Computed values

Calculations on K2Sb2STeSe2 (space group P1) with HSE06 yield an energy of mixing ΔE$_{mix}$ (reference states: K$_2$Sb$_2$SSe$_3$ and K$_2$Sb$_2$STe$_3$, both in space group P1) of 1.961 meV atom⁻¹.